orthorhombic BaB2C4 (Cmcm, orthorhombic) / DFT-r2SCAN / net magnetic moment: 0.0 μB per atom
CsFeMoO5 (Pnma) / DFT-r2SCAN / net magnetic moment: 0.0 μB per atom
hexagonal Nb2MnN3 (P63/mmc, hexagonal) / DFT-r2SCAN / net magnetic moment: 0.0 μB per atom
elemental silicon-I / DFT-HSE06 / net magnetic moment: 0.0 μB per atom
monoclinic Sn2InCo (C2/m, monoclinic) / DFT-r2SCAN / net magnetic moment: 0.0 μB per atom
orthorhombic AlPtMn2 (Pnma, orthorhombic) / DFT-r2SCAN / net magnetic moment: 0.0 μB per atom
monoclinic Ga8C (C2/m, monoclinic) / DFT-r2SCAN / net magnetic moment: 0.0 μB per atom
CuMgFeO3 (P21/m) / r2SCAN+U / net magnetic moment: 0.0 μB per atom
cubic Ga4RhLi11 (P-43m, cubic) / DFT-r2SCAN / net magnetic moment: 0.0 μB per atom
tetragonal GaRhYSb3 (P4/nmm, tetragonal) / r2SCAN+rVV10 (remark: the magnetic order is undecided) / net magnetic moment: 0.0 μB per atom
trigonal NiSi9 (P-3, trigonal) / DFT-r2SCAN / net magnetic moment: 0.0 μB per atom
monoclinic SnRh2ZnO6 (P2/c, monoclinic) / r2SCAN+rVV10 / net magnetic moment: 0.0 μB per atom